Computed values

[rev-vdW-DF2] CH3CNCH* dissociation to CH3CNC* + H* on Ni-terminated δ-Ni2Si(100) (cell axes ordered b < a < c): C-H distance in the transition state (breaking bond) = 1.68 Å, magnitude of the transition state's imaginary frequency (rigid slab) = 670 cm-1, net Bader charge on the adsorbate in the transition state = -0.60 e, zero-point correction to the forward barrier = -0.15 eV
[rev-vdW-DF2] conversion of adsorbed CHC(O)CHCO and adsorbed oxygen into adsorbed CC(O)CHCO and adsorbed OH on Ru(10-11): C-H distance in the transition state (breaking bond) = 1.40 Å, H-O distance in the transition state (forming bond) = 1.23 Å, magnitude of the transition state's imaginary frequency (rigid slab) = 1516 cm-1, net Bader charge on the adsorbate in the transition state = -2.13 e, zero-point correction to the forward barrier = -0.14 eV
[rev-vdW-DF2] C–H bond cleavage in adsorbed 1,3-cyclohexadiene to give cyclo[CH2CHCHCHCHCH]* and H* on Rh(211), chd: 1,3-cyclohexadiene: C-H distance in the transition state (breaking bond) = 1.46 Å, magnitude of the transition state's imaginary frequency (rigid slab) = 646 cm-1, net Bader charge on the adsorbate in the transition state = -0.02 e, zero-point correction to the forward barrier = -0.16 eV
[rev-vdW-DF2] CH3CHCH(ads) → CH3CCH(ads) + H(ads) on Si-terminated tetragonal MoSi2(112) (remark: the surface itself rearranges; the saddle is mainly another motion than the bond's breaking): C-H distance in the transition state (breaking bond) = 1.15 Å, magnitude of the transition state's imaginary frequency (rigid slab) = 137 cm-1, net Bader charge on the adsorbate in the transition state = -1.53 e, zero-point correction to the forward barrier = -0.04 eV
[rev-vdW-DF2] the reaction HCOOH* → COOH* + H* on Ir(111): C-H distance in the transition state (breaking bond) = 1.19 Å, magnitude of the transition state's imaginary frequency (rigid slab) = 208 cm-1, net Bader charge on the adsorbate in the transition state = -0.34 e, zero-point correction to the forward barrier = -0.09 eV
[rev-vdW-DF2] CH3CHO* → CH3CO* + H* on Co/Si-terminated CoSi2(110): C-H distance in the transition state (breaking bond) = 1.60 Å, magnitude of the transition state's imaginary frequency (rigid slab) = 569 cm-1, net Bader charge on the adsorbate in the transition state = -1.29 e, zero-point correction to the forward barrier = -0.19 eV
[rev-vdW-DF2] dissociation of adsorbed CH3CHC(O)CHCHCHCH into adsorbed CH2CHC(O)CHCHCHCH and H on Ni(111): C-H distance in the transition state (breaking bond) = 1.48 Å, magnitude of the transition state's imaginary frequency (rigid slab) = 895 cm-1, net Bader charge on the adsorbate in the transition state = -1.10 e, zero-point correction to the forward barrier = -0.16 eV
[rev-vdW-DF2] CH2NH* → CHNH* + H* on Al/Ni-terminated NiAl(110): C-H distance in the transition state (breaking bond) = 1.64 Å, magnitude of the transition state's imaginary frequency (rigid slab) = 759 cm-1, net Bader charge on the adsorbate in the transition state = -1.20 e, zero-point correction to the forward barrier = -0.15 eV
[rev-vdW-DF2] dissociation of adsorbed cyclo[C(CH3)CH2CH2CH2CH] into cyclo[C(CH3)CH2CH2CHCH]* and H* on Pt(111): C-H distance in the transition state (breaking bond) = 1.50 Å, magnitude of the transition state's imaginary frequency (rigid slab) = 774 cm-1, net Bader charge on the adsorbate in the transition state = 0.24 e, zero-point correction to the forward barrier = -0.15 eV
[rev-vdW-DF2] reaction iPr-amd* + O* → CH3CH(CH3)NC(CH3)NC(CH3)CH3* + OH* on Cu(111), iPr-amd: N,N'-diisopropylacetamidinate: C-H distance in the transition state (breaking bond) = 1.42 Å, H-O distance in the transition state (forming bond) = 1.13 Å, magnitude of the transition state's imaginary frequency (rigid slab) = 925 cm-1, net Bader charge on the adsorbate in the transition state = -1.05 e, zero-point correction to the forward barrier = -0.17 eV
[rev-vdW-DF2] conversion of adsorbed CH3CCCCH2 and adsorbed oxygen into adsorbed CH3CCCCH and adsorbed OH on Mo(110): C-H distance in the transition state (breaking bond) = 1.52 Å, H-O distance in the transition state (forming bond) = 1.26 Å, magnitude of the transition state's imaginary frequency (rigid slab) = 1518 cm-1, net Bader charge on the adsorbate in the transition state = -2.75 e, zero-point correction to the forward barrier = -0.17 eV
[rev-vdW-DF2] reaction C2H2(a) → CHC(a) + H(a) on IrSi(011), Si termination, b < a < c axis convention: C-H distance in the transition state (breaking bond) = 1.62 Å, magnitude of the transition state's imaginary frequency (rigid slab) = 746 cm-1, net Bader charge on the adsorbate in the transition state = -0.94 e, zero-point correction to the forward barrier = -0.17 eV
[rev-vdW-DF2] reaction Cu(dmap)2* → Cu(CH3N(CH3)CH2CH(CH2)O)(dmap)* + H* on Al-terminated θ-CuAl2(001) precovered with 1.1 dmap per nm², 1.83 nm² cell, dmap: 1-dimethylamino-2-propoxide (remark: the surface itself rearranges): C-H distance in the transition state (breaking bond) = 1.58 Å, magnitude of the transition state's imaginary frequency (rigid slab) = 1303 cm-1, net Bader charge on the adsorbate in the transition state = -3.03 e, zero-point correction to the forward barrier = -0.22 eV
[rev-vdW-DF2] H-loss step CH3NCH* → CH3NC* + H* on the ScSi(010) slab (Sc/Si-terminated, bulk cell edges c < a < b): C-H distance in the transition state (breaking bond) = 1.72 Å, magnitude of the transition state's imaginary frequency (rigid slab) = 749 cm-1, net Bader charge on the adsorbate in the transition state = -1.96 e, zero-point correction to the forward barrier = -0.15 eV
[rev-vdW-DF2] CH2CH* → C2H2* + H* on the Ni/Si-terminated NiSi(010) surface (lattice parameters b < a < c): C-H distance in the transition state (breaking bond) = 1.55 Å, magnitude of the transition state's imaginary frequency (rigid slab) = 1074 cm-1, net Bader charge on the adsorbate in the transition state = -1.61 e, zero-point correction to the forward barrier = -0.15 eV
[rev-vdW-DF2] dissociation of adsorbed CHCCHC into adsorbed CCHCC and H on Co(0001): C-H distance in the transition state (breaking bond) = 1.69 Å, magnitude of the transition state's imaginary frequency (rigid slab) = 843 cm-1, net Bader charge on the adsorbate in the transition state = -1.20 e, zero-point correction to the forward barrier = -0.15 eV
[rev-vdW-DF2] the reaction CH2CHC* → CHCHC* + H* on Ru/Si-terminated CsCl-type RuSi(110): C-H distance in the transition state (breaking bond) = 1.65 Å, magnitude of the transition state's imaginary frequency (rigid slab) = 677 cm-1, net Bader charge on the adsorbate in the transition state = -1.64 e, zero-point correction to the forward barrier = -0.16 eV